Computed values

Crystal	Case	Method	Remark	log₁₀ of the reaction probability per gas-surface collision at 300 °C, without blocking by the layer
the reaction Mo((CH3)3CN)2(N(CH3)2)2* → Mo(CH3C(CH2)(CH3)N)((CH3)3CN)(N(CH3)2)2* + H* on Mo(110) precovered with 9.1 NH per nm²	1.75 nm² cell	harmonic transition-state theory on optB88-vdW//rev-vdW-DF2	the same calculation in rev-vdW-DF2 missed its lab check on clean surfaces' barriers; the layer rearranges into a higher form than its reference, and a lower one may exist; getting through the layer probably has a higher barrier; may be too fast, as any rise to the separated fragments isn't counted	-7.2